Calculated properties

Task: estimate the r2SCAN+rVV10 result for antipolar orthorhombic (Pbca) HfO2 with Ca on 6.25% of the cation sites and compensating vacancies on 3.12% of the O sites (clamped to the polar phase's (111) plane at -2% biaxial strain, in its own lowest orientation, one quasi-random Hf30Ca2O62 cell).
Answer: effective number of nearest neighbors of Ca 6.1, mean interatomic distance from Ca to its bonded neighbors 2.316 Å, effective number of nearest neighbors of Hf 6.6, mean interatomic distance from Hf to its bonded neighbors 2.113 Å, effective number of nearest neighbors of O 3.4 and mean interatomic distance from O to its bonded neighbors 2.117 Å